First-principles data

Task: estimate the scalar-relativistic LDA result for an isolated pair of neutral C and Hf atoms (lowest electronic state found, relative to the separate atoms) (remark: not checked against measurements).
Answer: interatomic potential at 0.2 Å 6927.1 eV, interatomic potential at 0.25 Å 4202.1 eV, interatomic potential at 0.3 Å 2731.4 eV, interatomic potential at 0.35 Å 1842.2 eV, interatomic potential at 0.4 Å 1272.3 eV and interatomic potential at 0.45 Å 900.1 eV

Task: estimate the scalar-relativistic MP2 result for an isolated pair of neutral S atoms (lowest electronic state found, relative to the separate atoms) (remark: not checked against measurements).
Answer: interatomic potential at 0.15 Å 9260.4 eV, interatomic potential at 0.2 Å 5340.9 eV, interatomic potential at 0.25 Å 3357.1 eV, interatomic potential at 0.3 Å 2279.2 eV, interatomic potential at 0.35 Å 1658.3 eV and interatomic potential at 0.4 Å 1205.0 eV

Task: estimate the scalar-relativistic CCSD(T) result for an isolated system of one neutral tin atom and one neutral lead atom (lowest electronic state found, relative to the separate atoms) (remark: not checked against measurements; lacks spin-orbit coupling, which matters here).
Answer: interatomic potential at 2 Å 3.016 eV, interatomic potential at 2.2 Å 0.092 eV and interatomic potential at 2.4 Å -1.438 eV

Q: What does scalar-relativistic Hartree-Fock give for a homonuclear pair of neutral zirconium atoms in isolation (lowest electronic state found, relative to the separate atoms) (remark: not checked against measurements)?
A: The interatomic potential at 0.8 Å is 498.9 eV, the interatomic potential at 0.9 Å is 317.2 eV, the interatomic potential at 1 Å is 203.7 eV, the interatomic potential at 1.1 Å is 130.6 eV, the interatomic potential at 1.2 Å is 84.55 eV and the interatomic potential at 1.3 Å is 54.71 eV.

Q: What does scalar-relativistic r²SCAN give for an isolated pair of neutral K and Rb atoms (lowest electronic state found, relative to the separate atoms) (remark: not checked against measurements)?
A: The interatomic potential at 0.25 Å is 7716.0 eV, the interatomic potential at 0.3 Å is 5047.7 eV, the interatomic potential at 0.35 Å is 3505.0 eV, the interatomic potential at 0.4 Å is 2519.9 eV, the interatomic potential at 0.45 Å is 1789.8 eV and the interatomic potential at 0.5 Å is 1301.4 eV.

Task: estimate the scalar-relativistic PBE0 result for an isolated system of one neutral tin atom and one neutral tantalum atom (lowest electronic state found, relative to the separate atoms) (remark: not checked against measurements).
Answer: interatomic potential at 0.9 Å 437.8 eV and interatomic potential at 1 Å 277.0 eV

Q: What does scalar-relativistic MP2 give for an isolated system of one neutral helium atom and one neutral gold atom (lowest electronic state found, relative to the separate atoms) (remark: not checked against measurements)?
A: The interatomic potential at 0.35 Å is 715.9 eV, the interatomic potential at 0.4 Å is 504.5 eV, the interatomic potential at 0.45 Å is 361.9 eV, the interatomic potential at 0.5 Å is 263.9 eV, the interatomic potential at 0.6 Å is 146.7 eV and the interatomic potential at 0.7 Å is 85.60 eV.

Q: What does scalar-relativistic ωB97M-V give for an isolated system of one neutral beryllium atom and one neutral magnesium atom (lowest electronic state found, relative to the separate atoms) (remark: not checked against measurements)?
A: The interatomic potential at 0.25 Å is 783.8 eV, the interatomic potential at 0.3 Å is 560.5 eV, the interatomic potential at 0.35 Å is 415.0 eV, the interatomic potential at 0.4 Å is 308.8 eV, the interatomic potential at 0.45 Å is 231.0 eV and the interatomic potential at 0.5 Å is 174.2 eV.